## Zr2N (P42/mnm), at 4 GPa
r²SCAN results
density: 6.873 g/cc
mean NN distance: 2.251 angstrom
Zr-site bond length averaged over the 3 nearest neighbours: 2.256 angstrom